Simulation summary

antimony(III) selenide [C2/m], bromine replacing selenium (Br(Se)), site 4i at 0.47 0 0.71 by r2SCAN+rVV10 with HSE06 band edges → E(1+/0) - E_VBM 0.83 eV, E_CBM - E(1+/0) 0.00 eV
Ca3SeS2 [P-3m1], sulfur monovacancy (V(S)) by HSE06 (remark: further charges may be stable) → E(2+/1+) - E_VBM 1.41 eV, E_CBM - E(2+/1+) 1.70 eV, E(1+/0) - E_VBM 2.42 eV, E_CBM - E(1+/0) 0.69 eV